| compound | symmetry | system | method | remark | result |
|---|---|---|---|---|---|
| clean (0001) surface of ruthenium | - | reaction HfCp(NMe2)3 → Hf(C5H5)(NMe2)2* + NMe2* (HfCp(NMe2)3 = (cyclopentadienyl)tris(dimethylamido)hafnium) at a full inhibitor layer of ethanol (bound by EtOH → C2H5O* + ½ H2; 5.7 per nm²), less one molecule per cell,, 1.57 nm² cell | optB88-vdW//r2SCAN+rVV10 | not checked against measurements; an unconfirmed saddle; the inhibitors move aside, over an unknown barrier | transition-state energy (relative to the separated reactants) 0.64 eV; activation barrier (from the adsorbed state) 1.50 eV; shift of the transition-state energy by the inhibitor (inhibited less uninhibited surface, each at its best site) 2.35 eV |
| Pt | Fm3̄m | suspended (111)-oriented film, 4.07 nm in thickness,, 18 atomic layers | PBEsol + non-self-consistent spin-orbit coupling | - | density of states at the Fermi level 1.76 states/(eV atom) |
| amorphous InGaZnO₄ generated with a cooling rate of 3 K/ps | - | O atom (bonded to 1 In, 1 Ga and 2 Zn; 2.92 Å from the defect) at an O vacancy (charge +2; the missing O was bonded to 1 In, 1 Ga and 2 Zn; nearest metals Zn at 2.1 Å, Zn at 2.2 Å, Ga at 2.2 Å, In at 2.3 Å and Ga at 2.9 Å) | HSE06 on r2SCAN geometries | such values missed their lab check; a learned potential made the glass | quadrupole coupling C_Q of ¹⁷O 2.99 MHz |
| dissociation of adsorbed SiH₃SiHSiH₃ into adsorbed SiH₃SiH and SiH₃ on the Si-terminated (112) surface of tetragonal MoSi₂ | - | - | optB88-vdW//rev-vdW-DF2 | not checked against measurements | reaction energy (each species adsorbed separately) -0.41 eV |